First-principles data

Within r2SCAN meta-GGA, CaPd3O4 [Pm-3n] is found to have an ε_1 at 633 nm of -0.73 and an imaginary dielectric function ε_2(633 nm) of 13.
Zn3Ni2Sc2 [C2/m] was studied in r2SCAN meta-GGA, where its ε_1 at 633 nm equals -3.2 and its imaginary dielectric function ε_2(633 nm) equals 16.
Within r2SCAN meta-GGA, Sn3InBa2 [Cm] is found to have an ε_1 at 633 nm of 10 and an imaginary dielectric function ε_2(633 nm) of 15.
Sn4In15Ca [P4/mmm] was studied in r2SCAN meta-GGA, where its ε_1 at 633 nm equals -40 and its imaginary dielectric function ε_2(633 nm) equals 22.
Within r2SCAN meta-GGA, Cu5Mg7Y [Imm2] is found to have an ε_1 at 633 nm of -12 and an imaginary dielectric function ε_2(633 nm) of 9.5.
In3PdIr2Mg3 [P-62m] was studied in r2SCAN meta-GGA, where its ε_1 at 633 nm equals -7.4 and its imaginary dielectric function ε_2(633 nm) equals 12.
Ni4LaCaSi2 [P-6m2] was studied in r2SCAN meta-GGA, where its ε_1 at 633 nm equals -2.4 and its imaginary dielectric function ε_2(633 nm) equals 11.
Within r2SCAN meta-GGA, Al2Ga9Y3 [Immm] is found to have an ε_1 at 633 nm of -11 and an imaginary dielectric function ε_2(633 nm) of 31.